r²SCAN+rVV10 gives the band of the O-H stretch of OH bonded to Hf (the 2nd highest in wavenumber of 3 such; one mode per cell) at the reacting site before the step Hf-O-H* + ZnEt2 → Hf-O-ZnEt* + C2H6 (earlier: HfCl4 binds at O-H and loses Cl as HCl, then H2O replaces the grafted group's Cl with OH, releasing HCl (three times)) on α-cristobalite SiO2(101) with 4.9 single silanols per nm² (1.6 nm² cell) (remark: such values missed their lab check in r2SCAN+rVV10) a harm. freq. of 3852 cm-1, an anharmonic frequency (Morse estimate) of 3667 cm-1 and a harmonic frequency ω of the deuterated analog (D for H) of 2806 cm-1.